Mg₂Sc₂Pd₃Pt₉ (Cm), Cm configuration, 42% heteroatomic pairs; PET-OMAD-S (machine-learned potential); incompressibility 198 GPa
TaNb₅C₃Se₆ (Cm); HSE06+D3(BJ); ΔHf -0.94 eV/atom